Simulation summary

crystal  case  method  remark  mean static electronic polarizability [Å³]
gaseous SOCl  name: chlorooxosulfur  ωB97M-V without VV10//ωB97X-D3(BJ)  not checked against measurements  5.97